Te2As2S [C2/m], (100) plane strained biaxially by +1.2% by DFT-LDA => volume 25.0 Å³ per atom
HfSi5Ge6 [Cm] by r2SCAN meta-GGA => mean distance from the Hf site to its 4 nearest neighbours 2.678 Å